First-principles data

Ge2BiGaTe5 (space group P3m1), Br substituting for Te (site 4 of 5), 5% Br by rev-vdW-DF2 → DOS within ~0.4 eV of E_F 0.374 states/eV per atom
Re2RuPtSi2 (space group Pmn21), neutral Pt vacancy, 24-atom cell by DFT (PBEsol) → average outward displacement of the defect's nearest neighbors -0.276 angstrom, largest displacement of a host atom 0.343 angstrom
Ti2SO3 (space group #38) by SevenNet-l3i5 (machine-learned potential) → E_form -2.46 eV/atom
ScAlCl6 (space group #148) by MS2 (remark: doubtful: it includes the strain energy of another functional's geometry) → E_form -1.89 eV/atom
Si3C (space group #115) by DFT (PBE) → lattice constant a 3.445 angstrom, lattice parameter c 5.032 angstrom
ZnSiP2 (space group R3m) by DFT (PBEsol) → volume per atom 18.9 A^3/atom
WMoTe4 (space group Pmn21), sheet, 4 layers by DFT-LDA → N(E_F) 0.238 states/eV per atom
InAlGa2O6 (space group #146) by LDA (VWN) → computed band gap E_g 2.28 eV
rock-salt VC (space group Fm-3m), Zr substituting for V, 1 in 16 by DFT-LDA (remark: doubtful: it includes the strain energy of another functional's geometry) → substitutional energy 0.38 eV
CaZrS3 (space group Pnma) by DFT (PBEsol) → computed minimum direct band gap 0.419 eV
ordered SnS0.25Se1.75 (space group #6), 2D sheet, 2-layer-thick film by PBE+D3(BJ) (remark: doubtful) → ionization energy 5.99 eV
Ti3AlC (space group #166) by r²SCAN+D3(BJ)-ATM → DOS within ~0.4 eV of E_F 0.624 states/eV per atom